Sr2Os4GeP3 [Amm2] | r2SCAN | enthalpy of formation: -0.64 eV atom⁻¹